formula  space group  theory  electron effective mass m* [mₑ]
BeHgS2  R3m, #160  GGA-PBEsol  0.14
GaAlS3  Cmc21  HSEsol  0.43